Crystal & Symmetry & System & Functional & Remark & Surface energy [J/m2] \\
\hline
VZn$_4$Zr(11$\bar{2}$2) surface & P6$_3$mc & - & r2SCAN & - & 1.72 \\
BSZr$_2$ MAX phase(10$\bar{1}$0) surface & - & - & r2SCAN & - & 1.73 \\
Be$_3$CdTe$_4$(110) surface & Pmn2$_1$ & - & r2SCAN+rVV10 & - & 0.44 \\
InSbSe & P3m1 & (11-20) surface & r2SCAN & - & 0.60 \\
HfO$_4$Sn(010) surface & Pmmm & - & r2SCAN & - & 1.36 \\
Ca$_5$Ge$_3$La(051) surface & Imm2 & - & r2SCAN & - & 0.66 \\
HfGaAl2 & I4/mmm & (001) surface & r2SCAN & - & 1.80 \\
Hf$_4$N$_3$P$_2$(01$\bar{1}$8) surface & R$\bar{3}$m & - & r2SCAN & - & 1.05 \\
chalcopyrite Ga$_{0.5}$Al$_{0.5}$N(110) surface & - & - & r2SCAN & - & 2.28 \\
Cu$_6$GaGe(010) surface & Pmm2 & - & r2SCAN & - & 1.28 \\
ordered Mg$_{0.5}$Cd$_{0.5}$SnAs$_2$(102) surface & I$\bar{4}$ & - & r2SCAN+rVV10 & - & 0.75 \\
W24AsN47 & P1 & (-111) surface & r2SCAN & may be polar & 1.54 \\
K$_4$OS$_3$Zn$_2$(101) surface & Cm & - & r2SCAN & - & 0.30 \\
As$_2$Be$_4$Te$_3$Zn$_2$(116) surface & I$\bar{4}$m2 & - & r2SCAN & - & 0.53 \\
In2WO6 & P212121 & (013) surface & r2SCAN & - & 1.24 \\
AuS$_{16}$Sc$_{31}$Se$_{32}$(131) surface & C2/m & - & r2SCAN & - & 0.52 \\
AuHgIrPtZr$_2$(100) surface & Amm2 & - & r2SCAN & - & 1.26 \\
AgCu$_3$I$_4$(102) surface & I$\bar{4}$2m & - & r2SCAN & - & 0.11 \\
CuAlS2 & Pna21 & (210) surface & r2SCAN+rVV10 & - & 0.80 \\
AgInZrF8 & P-1 & (001) surface & r2SCAN & - & 0.39 \\
Al$_3$MnSc$_2$(10$\bar{1}$1) surface & R$\bar{3}$m & - & r2SCAN & - & 1.56 \\
IrPt$_3$Sn$_4$(10$\bar{1}$0) surface & P$\bar{3}$m1 & - & r2SCAN & - & 1.10 \\
iridarsenite (iridium diarsenide) & - & (001)-oriented surface & r2SCAN & - & 1.32 \\
HfOs$_4$Sc$_2$Ta(10$\bar{1}$1) surface & R$\bar{3}$m & - & r2SCAN & - & 3.07 \\
AsCu$_2$LiS$_4$(101) surface & I$\bar{4}$ & - & r2SCAN & - & 0.41 \\
Ag2Ga2Te3S & C2 & (210) surface & r2SCAN+rVV10 & - & 0.47 \\
AgBr$_3$Cd(0001) surface & R$\bar{3}$ & - & r2SCAN & - & 0.02 \\
BiCaO$_6$SrTa(001) surface & P2$_1$ & - & r2SCAN & - & 0.96 \\
Y3Zr2Sn2Ge & Cmcm & (100) surface & r2SCAN & - & 1.35 \\
Cl$_4$K$_2$Mg(210) surface & Fd$\bar{3}$m & - & r2SCAN+rVV10 & - & 0.31 \\
Tl2O & P-3m1 & (01-13) surface & r2SCAN+rVV10 & - & 0.30 \\
B$_2$CdIr$_5$MgNi(201) surface & P2/m & non-spin-polarized & r2SCAN & - & 2.03 \\